crystal	space group	experiment	theory	result
KRuO4	I41/a	density 3.32 g/cm³	r²SCAN	mass density 3.37 g cm⁻³; formation energy ΔE$_{cp}$ relative to the most competing phases -17 meV per atom; cohesive energy (E$_{coh}$) 4.31 eV atom⁻¹
LuMg$_{2}$Rh$_{4}$Bi	R$\bar{3}$m, No. 166	-	r²SCAN	mass density 10.52 g cm⁻³; cohesive energy (E$_{coh}$) 4.56 eV atom⁻¹; DOS at the Fermi level 0.42 per eV per atom
pyrochlore Gd$_{2}$Ti$_{2}$O$_{7}$	-	density 6660 kg/m³	r2SCAN+U	mass density 6.56 g cm⁻³; formation energy ΔE$_{cp}$ relative to the most competing phases -16 meV per atom
Li$_{4}$RhOsO$_{6}$	C2/m, No. 12	-	r²SCAN	mass density 6.51 g cm⁻³; formation energy ΔE$_{cp}$ relative to the most competing phases 23 meV per atom; cohesive energy (E$_{coh}$) 4.73 eV atom⁻¹
CaPd$_{3}$Ga$_{2}$	P6/mmm, No. 191	-	r²SCAN	mass density 7.76 g cm⁻³; cohesive energy (E$_{coh}$) 4.15 eV atom⁻¹; DOS at the Fermi level 0.21 per eV per atom
K$_{3}$OI	P6$_{3}$/mmc, No. 194	-	PBE	mass density 2.46 g cm⁻³; cohesive energy (E$_{coh}$) 2.63 eV atom⁻¹
RbMnCl$_{4}$	R$\bar{3}$, No. 148	-	PBE	mass density 2.62 g cm⁻³; formation energy ΔE$_{cp}$ relative to the most competing phases 13 meV per atom; cohesive energy (E$_{coh}$) 3.11 eV atom⁻¹
K6F7	P-1	-	r2SCAN+rVV10	mass density 2.43 g cm⁻³; formation energy ΔE$_{cp}$ relative to the most competing phases 30 meV per atom; cohesive energy (E$_{coh}$) 3.64 eV atom⁻¹
Ca2CrVO6	P21/c	-	r2SCAN+U	mass density 4.36 g cm⁻³; formation energy ΔE$_{cp}$ relative to the most competing phases 40 meV per atom
Tl$_{2}$Cd$_{3}$Se$_{4}$	C2/c, No. 15	-	r2SCAN+rVV10	mass density 7.18 g cm⁻³; formation energy ΔE$_{cp}$ relative to the most competing phases 12 meV per atom; cohesive energy (E$_{coh}$) 2.78 eV atom⁻¹
Pd$_{6}$Sn$_{2}$Sb	P$\bar{6}$2m, No. 189	-	r²SCAN	mass density 10.73 g cm⁻³; formation energy ΔE$_{cp}$ relative to the most competing phases -1 meV per atom; cohesive energy (E$_{coh}$) 4.24 eV atom⁻¹; DOS at the Fermi level 0.22 per eV per atom
Li$_{4}$SmTl$_{3}$	Cc, No. 9	-	r²SCAN	mass density 7.72 g cm⁻³; DOS at the Fermi level 0.207 per eV per atom
GeSe2	P42/nmc	GeSe2 (amorphous): density 4.22 g/cm³	r2SCAN+D4	mass density 4.94 g cm⁻³; formation energy ΔE$_{cp}$ relative to the most competing phases 33 meV per atom
TaNiB	P$\bar{6}$2m, No. 189	-	PBE	mass density 12.49 g cm⁻³; formation energy ΔE$_{cp}$ relative to the most competing phases 58 meV per atom; cohesive energy (E$_{coh}$) 6.95 eV atom⁻¹; DOS at the Fermi level 0.31 per eV per atom
K$_{3}$SiF$_{7}$	R$\bar{3}$, No. 148	-	PBE	mass density 2.51 g cm⁻³; formation energy ΔE$_{cp}$ relative to the most competing phases 16 meV per atom; cohesive energy (E$_{coh}$) 4.44 eV atom⁻¹
Cu$_{2}$ZnSnS$_{4}$	Pm, No. 6	Cu2ZnSnS4 (tetragonal): density 4.55 g/cm³ (calculated from X-ray cell)	r²SCAN	mass density 4.72 g cm⁻³; formation energy ΔE$_{cp}$ relative to the most competing phases 87 meV per atom; cohesive energy (E$_{coh}$) 3.53 eV atom⁻¹
BiBr$_{3}$	P2$_{1}$/c, No. 14	density 5.604 g/cm³ (specific gravity of crystals)	r2SCAN+D4	mass density 5.70 g cm⁻³; formation energy ΔE$_{cp}$ relative to the most competing phases 25 meV per atom
Ba$_{2}$CoSbO$_{6}$	I4/mmm, No. 139	-	r²SCAN	mass density 6.84 g cm⁻³; formation energy ΔE$_{cp}$ relative to the most competing phases 21 meV per atom; cohesive energy (E$_{coh}$) 5.04 eV atom⁻¹
L12 TaRh$_{3}$	Pm$\bar{3}$m, No. 221	-	r²SCAN	mass density 14.10 g cm⁻³; formation energy ΔE$_{cp}$ relative to the most competing phases -104 meV per atom; cohesive energy (E$_{coh}$) 6.72 eV atom⁻¹; DOS at the Fermi level 0.47 per eV per atom
BaCuScSe$_{3}$	Cmcm, No. 63	-	r²SCAN	mass density 5.53 g cm⁻³; formation energy ΔE$_{cp}$ relative to the most competing phases -57 meV per atom; cohesive energy (E$_{coh}$) 4.66 eV atom⁻¹
Ca3IrO6	R-3c	-	r²SCAN	mass density 5.07 g cm⁻³; formation energy ΔE$_{cp}$ relative to the most competing phases 30 meV per atom; cohesive energy (E$_{coh}$) 5.38 eV atom⁻¹
KInI2	R-3m	-	r²SCAN	mass density 3.85 g cm⁻³; formation energy ΔE$_{cp}$ relative to the most competing phases 28 meV per atom; cohesive energy (E$_{coh}$) 2.54 eV atom⁻¹
Cu9O8	Pmmm	-	r²SCAN	mass density 6.27 g cm⁻³; formation energy ΔE$_{cp}$ relative to the most competing phases 37 meV per atom; cohesive energy (E$_{coh}$) 4.09 eV atom⁻¹
WO$_{2}$Cl$_{2}$	Fmm2, No. 42	WO2Cl2 (phase not stated): density 4.67 g/cm³	r²SCAN	mass density 4.40 g cm⁻³; formation energy ΔE$_{cp}$ relative to the most competing phases -27 meV per atom; cohesive energy (E$_{coh}$) 5.04 eV atom⁻¹
Rb$_{2}$CuCl$_{4}$	Cmce, No. 64	-	r²SCAN	mass density 3.12 g cm⁻³; formation energy ΔE$_{cp}$ relative to the most competing phases -15 meV per atom; cohesive energy (E$_{coh}$) 3.15 eV atom⁻¹
LiBeP	P4/nmm	density 1.98 g/cm³ (anti-PbFCl type)	r2SCAN+rVV10	mass density 2.01 g cm⁻³; cohesive energy (E$_{coh}$) 3.68 eV atom⁻¹
Cs2TlFeF6	Fm-3m	-	r2SCAN+U	mass density 5.41 g cm⁻³; formation energy ΔE$_{cp}$ relative to the most competing phases -18 meV per atom
RbNbN$_{2}$	R$\bar{3}$m, No. 166	-	PBE	mass density 5.80 g cm⁻³; formation energy ΔE$_{cp}$ relative to the most competing phases 242 meV per atom; cohesive energy (E$_{coh}$) 5.14 eV atom⁻¹
Cs$_{2}$CuSb	Cmcm, No. 63	-	r2SCAN+rVV10	mass density 4.80 g cm⁻³; formation energy ΔE$_{cp}$ relative to the most competing phases 45 meV per atom; cohesive energy (E$_{coh}$) 2.54 eV atom⁻¹
TlAu2(CN)3	R3m	-	r²SCAN	mass density 5.98 g cm⁻³; cohesive energy (E$_{coh}$) 4.82 eV atom⁻¹
CsGaB$_{2}$O$_{5}$	Fdd2, No. 43	-	r2SCAN+rVV10	mass density 3.52 g cm⁻³; cohesive energy (E$_{coh}$) 5.83 eV atom⁻¹
Na$_{2}$LiTaO$_{4}$	P2/c, No. 13	-	PBE	mass density 5.40 g cm⁻³; formation energy ΔE$_{cp}$ relative to the most competing phases -48 meV per atom; cohesive energy (E$_{coh}$) 5.40 eV atom⁻¹